Calculations on a neutral oxygen monovacancy (site 1 of 2) in triclinic WNb₃O₆ [P1] (30-atom supercell) with r2SCAN (remark: doubtful: the cells may differ in a second way, such as a distortion that only some of them made, so their differences needn't come from the stated change) yield an electronic density of states near the Fermi level (within about 0.4 eV) of 0.422 states/eV per atom.
With WC, we obtain for neutral nickel on the gallium site in tetragonal GaNiSc₂ [P4/mmm] (32-atom supercell) an electronic density of states near the Fermi level (within about 0.4 eV) of 0.676 states/eV per atom.
With HISS, we obtain for substitutional tungsten in Au (gold) (site fraction 1/27) an electronic density of states near the Fermi level (within about 0.4 eV) of 0.315 states/eV per atom.
With vdW-DF2, we obtain for tetragonal Ni₂ZrSi₂ [I4/mmm] an electronic density of states near the Fermi level (within about 0.4 eV) of 0.604 states/eV per atom.
Calculations on a sulfur dopant on a tellurium site in trigonal RhY₆Te₂ [P31m] (site fraction 1/6) with r2SCAN yield an electronic density of states near the Fermi level (within about 0.4 eV) of 0.939 states/eV per atom.
Calculations on a nickel dopant on a gold site (4-fold site) in monoclinic Au₃BaGe [C2/m] (site fraction 1/18) with PBEsol yield an electronic density of states near the Fermi level (within about 0.4 eV) of 0.395 states/eV per atom.
With r2SCAN+SOC, we obtain for cubic IrRuTaSc [F4̄3m] an electronic density of states near the Fermi level (within about 0.4 eV) of 0.787 states/eV per atom.
With HSE12s, we obtain for Hf substituting for Zr (next to 2 N and 2 O) in Zr8N3O2 [C2/m] (1 in 16) an electronic density of states near the Fermi level (within about 0.4 eV) of 0.386 states/eV per atom.
Calculations on a neutral native phosphorus interstitial in trigonal Ni₂ScP₂ [P3̄m1] (30-atom supercell) with PBEsol yield an electronic density of states near the Fermi level (within about 0.4 eV) of 0.590 states/eV per atom.
Calculations on an aluminum dopant on a gallium site in tetragonal GaRu₅Ti₄ [P4/mmm] (site fraction 1/4) with PBEsol yield an electronic density of states near the Fermi level (within about 0.4 eV) of 0.320 states/eV per atom.
With r2SCAN, we obtain for an yttrium dopant on a strontium site in tetragonal Ca₃Sr₂Ba [P4/mmm] (site fraction 1/8) an electronic density of states near the Fermi level (within about 0.4 eV) of 1.433 states/eV per atom.
Calculations on trigonal TaVCSi [P3̄m1] with AM05 yield an electronic density of states near the Fermi level (within about 0.4 eV) of 0.450 states/eV per atom.
Calculations on a neutral Mg interstitial in MgZr6Bi2 [P31m] (27-atom cell) with PBEsol yield an electronic density of states near the Fermi level (within about 0.4 eV) of 0.807 states/eV per atom.
Calculations on a silver dopant on a copper site (site 1 of 2) in tetragonal Cu₃Rh [I4/mmm] (site fraction 1/24) with PBEsol yield an electronic density of states near the Fermi level (within about 0.4 eV) of 0.889 states/eV per atom.
Calculations on Sr substituting for Y in Y3AuAl3Ge2 [P31m] (1 in 9) with PBEsol yield an electronic density of states near the Fermi level (within about 0.4 eV) of 0.438 states/eV per atom.
With WC, we obtain for Zr2BiO2 [I4/mmm] an electronic density of states near the Fermi level (within about 0.4 eV) of 0.339 states/eV per atom.
Calculations on a chlorine dopant on a tellurium site (3-fold site) in trigonal Rh₅Te₈ [P3̄m1] (site fraction 1/16) with r2SCAN yield an electronic density of states near the Fermi level (within about 0.4 eV) of 0.505 states/eV per atom.
Calculations on a neutral hydrogen interstitial defect in trigonal Ti₂Hf₃Se₉Te [P3m1] (45-atom supercell) with r2SCAN yield an electronic density of states near the Fermi level (within about 0.4 eV) of 0.260 states/eV per atom.
Calculations on a neutral zirconium monovacancy in tetragonal In₂Cu₂NiRhZr₂ [P4̄m2] (32-atom supercell) with HSE06 yield an electronic density of states near the Fermi level (within about 0.4 eV) of 0.474 states/eV per atom.
With BEEF-vdW, we obtain for a neutral native fluorine interstitial in triclinic SnAgF₆ [P1̄] (32-atom supercell) an electronic density of states near the Fermi level (within about 0.4 eV) of 0.411 states/eV per atom.
With HSE06, we obtain for tetragonal GaAlNi₁₀As₂ [I4/mmm] an electronic density of states near the Fermi level (within about 0.4 eV) of 0.154 states/eV per atom.
Calculations on an antimony dopant on a tin site in a sheet of SnGeSe₄ (Sb doping level: 25%) with WC yield an electronic density of states near the Fermi level (within about 0.4 eV) of 0.232 states/eV per atom.
With r2SCAN, we obtain for Pd5Ni7 [Cmmm] an electronic density of states near the Fermi level (within about 0.4 eV) of 1.002 states/eV per atom, a degree of spin polarisation around E_F of -65.68 % and a maximum local spin moment of 0.962 Bohr magnetons.
With r2SCAN, we obtain for a zinc dopant on a gallium site in tetragonal GaNi₉V₂ [P4/mmm] (site fraction 1/4) an electronic density of states near the Fermi level (within about 0.4 eV) of 0.831 states/eV per atom, a degree of spin polarisation around E_F of 26.72 % and a maximum local spin moment of 0.376 Bohr magnetons.
Calculations on tetragonal NiCuYBaO₅ [P4mm] with r2SCAN+rVV10 yield an electronic density of states near the Fermi level (within about 0.4 eV) of 0.357 states/eV per atom.
Calculations on a tantalum dopant on a niobium site in trigonal Nb₂ZrK₃O₉ [P3̄m1] (site fraction 1/6) with PBEsol yield an electronic density of states near the Fermi level (within about 0.4 eV) of 0.391 states/eV per atom.
Calculations on an antimony dopant on a selenium site (site 3 of 4) in orthorhombic Mo₃TiSe₈ [Pmm2] (site fraction 1/16) with LDA yield an electronic density of states near the Fermi level (within about 0.4 eV) of 0.554 states/eV per atom.
Calculations on tetragonal Cr₅CuSe₈ [I4̄m2] with optB88-vdW yield an electronic density of states near the Fermi level (within about 0.4 eV) of 0.304 states/eV per atom, a degree of spin polarisation around E_F of 95.02 % and a maximum local spin moment of 3.426 Bohr magnetons.
Calculations on a neutral boron interstitial defect in tetragonal TiHfGe [I4/mmm] (30-atom supercell) with HSEsol yield an electronic density of states near the Fermi level (within about 0.4 eV) of 0.524 states/eV per atom.
With r2SCAN, we obtain for a neutral native tin interstitial in tetragonal Sn₂CaSb [P4/mmm] (32-atom supercell) an electronic density of states near the Fermi level (within about 0.4 eV) of 0.395 states/eV per atom.
With rev-vdW-DF2, we obtain for tetragonal GaAlPt₁₂Hf₂ [I4/mmm] an electronic density of states near the Fermi level (within about 0.4 eV) of 0.485 states/eV per atom.
With r2SCAN, we obtain for a neutral titanium monovacancy in tetragonal Al₂IrRu₃Ti₂ [P4/mmm] (32-atom supercell) an electronic density of states near the Fermi level (within about 0.4 eV) of 0.506 states/eV per atom.